With BEEF-vdW (VASP, runs: 64), we obtain for O/Mo(1 ML)/W(110) (1.38 L O2 dosed at 300 K) an adsorption energy of the last O atoms of -3.84 eV and a mean O adsorption energy of -4.00 eV.

Calculations on O/Rh(111) (30 L O2 at 400 K) with r²SCAN (VASP) yield an adsorption energy of the last O atoms of -1.55 eV and a mean O adsorption energy of -1.95 eV.